First-principles data

When Al3In5 (Amm2) is calculated with HSE (remark: doubtful: the cell and its end members may not have kept one structure), the ΔE_mix vs. P63/mmc Al and P63/mmc In is 151.6 meV per atom.
When hexagonal AlIn₃ (P6₃/mmc, No. 194) is calculated with r²SCAN (remark: doubtful: the cell and its end members may not have kept one structure), the ΔE_mix vs. P63/mmc Al and P63/mmc In is 134.7 meV per atom.